NiAl3 intermetallic (space group Pmmm), under biaxial strain of +1.6% in the (001) plane | PET-OMAD-S (machine-learned potential) | volume per atom: 14 Å³/atom
RhAgPtNiAl4 (space group Pmmm) | DFT (LDA) | volume per atom: 13 Å³/atom